Relaxed structures from a DFT study of Ag on Zn's site next to interstitial H in ZnS (F-43m)

They can include metastable forms, forms that only their symmetry keeps from distorting, and reference structures, such as a clean host or a free molecule. Many lattices were held, and may come from another functional. Learned potentials proposed many of the starting structures, and made any amorphous part.

A supercell with the defect (1 Ag, 1 H, 32 S and 31 Zn atoms), relaxed in r2SCAN:
65
Lattice="0 10.7803 0 -10.7803 0 0 0 0 10.7803" pbc="T T T"
Zn -5.382 0.001 0.001
Zn -8.085 2.703 0.001
Zn -2.702 2.7 0.008
Zn -0.004 5.348 0.029
Zn -5.386 5.383 0.008
Zn -2.737 8.081 0.029
Zn -0.076 0.076 0.08
Zn -8.009 8.009 0.08
S -4.044 1.35 1.346
S -6.735 4.041 1.346
S -9.421 1.362 1.359
S -1.356 4.022 1.371
S -9.436 6.727 1.357
S -4.063 6.73 1.371
S -6.723 9.444 1.359
S -1.358 9.429 1.357
Zn -8.084 0.001 2.704
Zn -2.702 0.008 2.702
Zn -5.387 2.698 2.698
Zn -0.004 2.694 2.697
Zn -8.077 5.383 2.702
Zn -2.694 5.391 2.703
Zn -5.391 8.081 2.697
Zn -0.004 8.081 2.707
S -6.735 1.35 4.037
S -1.354 1.372 4.022
S -9.42 4.018 4.016
S -4.04 4.045 4.042
S -6.714 6.731 4.022
S -9.428 9.437 4.035
S -4.067 9.445 4.016
S -1.346 6.739 4.051
Zn -5.385 0.007 5.384
Zn -0.003 0.022 5.352
Zn -8.078 2.7 5.384
Zn -2.694 2.7 5.392
Zn -10.751 5.364 5.367
Zn -5.385 5.391 5.392
Zn -8.063 8.082 5.352
Zn -2.721 8.115 5.367
S -9.289 6.634 6.627
S -1.451 9.577 6.627
S -9.435 1.359 6.724
S -4.061 1.371 6.728
S -6.714 4.024 6.728
S -1.345 4.051 6.736
S -4.034 6.74 6.736
S -6.726 9.43 6.724
Ag -0.433 7.652 7.675
Zn -8.01 0.075 8.009
Zn -2.732 0.02 8.081
Zn -5.391 2.694 8.082
Zn -0.003 2.703 8.084
Zn -8.065 5.353 8.081
Zn -2.723 5.362 8.113
Zn -5.382 8.082 8.084
H -10.054 8.811 8.824
S -6.724 1.361 9.441
S -1.357 1.357 9.427
S -9.429 4.04 9.434
S -4.068 4.017 9.443
S -6.728 6.728 9.427
S -4.045 9.437 9.434
S -1.464 6.621 9.587
S -9.258 9.607 9.604

A supercell with the defect (1 Ag, 1 H, 32 S and 31 Zn atoms), relaxed in HSE06:
65
Lattice="0 10.7803 0 -10.7803 0 0 0 0 10.7803" pbc="T T T"
Zn -5.38 0 0.001
Zn -8.085 2.705 0.001
Zn -2.703 2.702 0.009
Zn -5.383 5.382 0.009
Zn -0.002 5.35 0.028
Zn -2.735 8.083 0.028
Zn -0.078 0.078 0.079
Zn -8.007 8.007 0.079
S -4.045 1.35 1.347
S -6.736 4.04 1.347
S -9.421 1.362 1.359
S -1.356 4.022 1.371
S -9.436 6.727 1.358
S -4.063 6.729 1.371
S -6.723 9.444 1.359
S -1.358 9.429 1.358
Zn -8.084 0.001 2.705
Zn -2.704 0.009 2.704
Zn -5.387 2.698 2.698
Zn -0.007 2.692 2.697
Zn -8.076 5.381 2.704
Zn -2.694 5.391 2.704
Zn -5.393 8.078 2.697
Zn -0.005 8.08 2.709
S -6.735 1.35 4.037
S -1.356 1.369 4.025
S -9.422 4.017 4.015
S -4.041 4.044 4.042
S -6.716 6.729 4.025
S -9.429 9.437 4.036
S -4.068 9.443 4.015
S -1.348 6.738 4.051
Zn -5.382 0.009 5.382
Zn -0.002 0.021 5.356
Zn -8.076 2.703 5.382
Zn -2.695 2.702 5.393
Zn -10.75 5.364 5.364
Zn -5.383 5.391 5.393
Zn -8.064 8.083 5.356
Zn -2.721 8.115 5.365
S -9.294 6.637 6.629
S -1.448 9.571 6.63
S -9.436 1.361 6.724
S -4.06 1.37 6.728
S -6.715 4.025 6.728
S -1.347 4.052 6.735
S -4.033 6.739 6.735
S -6.724 9.43 6.724
Ag -0.446 7.639 7.67
Zn -8.007 0.078 8.005
Zn -2.728 0.02 8.08
Zn -5.394 2.691 8.081
Zn -0.004 2.707 8.083
Zn -8.065 5.357 8.08
Zn -2.726 5.359 8.112
Zn -5.378 8.081 8.083
H -10.039 8.826 8.829
S -6.725 1.36 9.443
S -1.358 1.359 9.427
S -9.428 4.041 9.433
S -4.071 4.014 9.442
S -6.726 6.728 9.427
S -4.044 9.437 9.433
S -1.468 6.617 9.587
S -9.254 9.612 9.606

A supercell with the defect (1 Ag, 1 H, 32 S and 31 Zn atoms), relaxed in PBEsol:
65
Lattice="0 10.7803 0 -10.7803 0 0 0 0 10.7803" pbc="T T T"
Zn -8.086 2.705 0
Zn -2.703 2.701 0.007
Zn -0.003 5.35 0.029
Zn -5.385 5.382 0.007
Zn -2.735 8.082 0.029
Zn -5.38 10.779 0
Zn -0.07 0.076 0.078
Zn -8.009 8.015 0.078
S -4.044 1.35 1.346
S -6.735 4.041 1.346
S -9.421 1.365 1.362
S -1.356 4.023 1.37
S -9.435 6.728 1.357
S -4.062 6.729 1.37
S -6.72 9.444 1.362
S -1.357 9.431 1.357
Zn -8.085 0 2.705
Zn -2.704 0.008 2.703
Zn -5.388 2.697 2.697
Zn -0.008 2.693 2.699
Zn -8.077 5.381 2.703
Zn -2.695 5.39 2.704
Zn -5.392 8.077 2.699
Zn -0.005 8.08 2.708
S -6.734 1.351 4.036
S -1.356 1.368 4.026
S -9.423 4.02 4.017
S -4.041 4.044 4.041
S -6.717 6.729 4.026
S -1.348 6.738 4.049
S -9.429 9.437 4.036
S -4.065 9.442 4.017
Zn -5.384 0.008 5.381
Zn -0.003 0.02 5.357
Zn -8.077 2.701 5.381
Zn -2.696 2.701 5.392
Zn -10.754 5.366 5.367
Zn -5.384 5.389 5.392
Zn -8.065 8.082 5.357
Zn -2.719 8.112 5.367
S -9.305 6.644 6.635
S -1.441 9.56 6.635
S -9.435 1.361 6.723
S -4.059 1.369 6.728
S -6.716 4.026 6.728
S -1.346 4.05 6.733
S -4.035 6.739 6.733
S -6.724 9.431 6.723
Ag -0.435 7.65 7.692
Zn -8.01 0.075 8.011
Zn -2.726 0.019 8.077
Zn -5.392 2.693 8.08
Zn -0.004 2.706 8.084
Zn -8.066 5.359 8.077
Zn -2.723 5.362 8.107
Zn -5.379 8.082 8.084
H -10.062 8.804 8.817
S -6.723 1.362 9.442
S -1.357 1.358 9.426
S -9.428 4.043 9.431
S -4.067 4.018 9.439
S -6.727 6.729 9.426
S -4.042 9.437 9.431
S -1.465 6.62 9.581
S -9.25 9.616 9.608

A supercell with the defect (1 Ag, 1 H, 32 S and 31 Zn atoms), relaxed in RPBE:
65
Lattice="0 10.7803 0 -10.7803 0 0 0 0 10.7803" pbc="T T T"
Zn -8.086 2.703 0
Zn -2.704 2.702 0.009
Zn -10.777 5.347 0.033
Zn -5.383 5.381 0.009
Zn -2.738 8.088 0.033
Zn -5.382 10.779 0
Zn -0.078 0.071 0.073
Zn -8.014 8.007 0.073
S -4.046 1.349 1.345
S -6.736 4.039 1.345
S -9.422 1.36 1.356
S -1.357 4.023 1.372
S -9.436 6.727 1.36
S -4.063 6.729 1.372
S -6.726 9.443 1.356
S -1.358 9.43 1.36
Zn -8.085 0 2.702
Zn -2.705 0.01 2.705
Zn -5.387 2.698 2.698
Zn -0.006 2.689 2.695
Zn -8.075 5.381 2.705
Zn -2.692 5.393 2.707
Zn -5.396 8.079 2.695
Zn -0.005 8.08 2.71
S -6.735 1.35 4.035
S -1.356 1.371 4.025
S -9.422 4.017 4.014
S -4.04 4.045 4.042
S -6.714 6.729 4.025
S -9.428 9.438 4.035
S -4.068 9.443 4.014
S -1.346 6.739 4.054
Zn -10.777 0.025 5.353
Zn -5.382 0.01 5.381
Zn -8.075 2.703 5.381
Zn -2.694 2.705 5.395
Zn -10.746 5.367 5.369
Zn -5.381 5.392 5.395
Zn -8.06 8.089 5.353
Zn -2.718 8.119 5.369
S -9.287 6.644 6.633
S -1.442 9.578 6.633
S -9.436 1.364 6.723
S -4.06 1.372 6.728
S -6.714 4.026 6.728
S -1.345 4.056 6.735
S -4.029 6.74 6.735
S -6.721 9.43 6.723
Ag -0.446 7.639 7.675
Zn -8.016 0.069 8.004
Zn -2.729 0.024 8.083
Zn -5.397 2.688 8.082
Zn -0.004 2.708 8.083
Zn -8.061 5.356 8.083
Zn -2.723 5.362 8.116
Zn -5.377 8.081 8.083
H -10.066 8.8 8.814
S -6.729 1.356 9.441
S -1.357 1.361 9.426
S -9.427 4.043 9.432
S -4.071 4.015 9.44
S -6.724 6.728 9.426
S -4.043 9.438 9.432
S -1.464 6.621 9.596
S -9.265 9.601 9.596
